{"compound": "a Ga dangling bond (backed by three N) near the interface of Al2SiO5 on GaN(0001)", "system": "0.9 Å into the GaN from interface 1, the Ga face, (0001), of GaN against Al2SiO5, total charge 0, reaction: Ga• + HF → Ga-F + H", "method": "r2SCAN+rVV10", "remark": "one path at one site in one model; not checked against measurements", "energy at the top of the minimum-energy path relative to the unreacted neutral dangling bond and isolated HF [eV]": 0.97, "final-state energy relative to the isolated neutral dangling bond and gas-phase HF [eV]": 0.29, "reaction energy from isolated reactants to isolated products [eV]": 0.34}
{"compound": "amorphous In-Ga-Zn oxide (In:Ga:Zn = 3:2:1)", "system": "O atom (bonded to 2 In and 1 Ga; 3.45 Å from the defect) at interstitial H (charge -1; as a hydroxyl; nearest metals Ga at 2.4 Å, In at 2.8 Å, In at 2.9 Å, In at 3.1 Å and Ga at 3.1 Å)", "method": "r²SCAN", "remark": "not checked against measurements; a learned potential made the glass; metals trap two of the electrons, and in HSE06 such forms are almost never as stable as charge +1; includes a lasting rearrangement of the glass; without the cell's charged background, about 0.2 eV higher per unit of positive charge; with the core hole its sign may differ", "O 1s XPS binding energy shift (initial-state approximation) referenced to the mean of all O sites in the defect-free film [eV]": -0.13, "O 1s binding energy shift in the initial-state approximation, relative to the same atom without the defect [eV]": -0.01}
{"compound": "the gas-phase dissociative ionization e⁻ + VO(NH2)3 → VO(NH2)2 + NH2⁺ + 2 e⁻", "method": "ωB97M-V//ωB97X-D3(BJ)", "remark": "not checked against measurements; unsure, as CCSD(T) disagrees", "thermodynamic threshold (T = 0 K) [eV]": 14.02}
{"compound": "InGaZnO4 (amorphous, quench rate = 3 K/ps)", "system": "O atom (of a hydroxyl; neighbours Zn at 1.97 Å (which has 4 O), In at 2.12 Å (6 O); H at 0.971 Å; 0.97 Å from the defect) at interstitial H (charge +1; as a hydroxyl; nearest metals Zn at 2.4 Å, In at 2.7 Å, Zn at 2.9 Å, Ga at 3.0 Å and Zn at 3.0 Å)", "method": "HSE06 on r2SCAN geometries", "remark": "such values missed their lab check; a learned potential made the glass; includes a lasting rearrangement of the glass; the sign means little, as η is near 1", "nuclear quadrupole coupling constant C_Q of ¹⁷O [MHz]": 6.80, "quadrupolar asymmetry": 0.85}
{"compound": "cubic BAs", "space_group": "F-43m", "system": "Ru on B's site, charge +1", "method": "r²SCAN", "direction-independent on-site spring constant k of ruthenium [eV/Å²]": 23.9}
{"compound": "Ru(10-15) with adsorbed cyclo-C(CHCH3)CCHCHCH", "method": "rev-vdW-DF2", "remark": "this method missed its lab check", "formation energy w.r.t. CH4(g) + H2(g) [eV]": 5.03}
{"compound": "the gas-phase dissociation MoHF⁻ → MoH⁻ + F", "method": "ωB97M-V//ωB97X-D3(BJ)", "remark": "not checked against measurements; a ground state's spin is unsure", "D(0 K) [eV]": 5.77}
{"compound": "ZrB2", "space_group": "P6/mmm", "system": "Cu migration by the vacancy mechanism, on Zr's site, paired with a vacancy of Zr", "method": "PBEsol on r2SCAN geometries", "remark": "not checked against measurements; may not be converged with the cell's size", "vacancy–solute binding energy, positive for attraction [eV]": -0.15}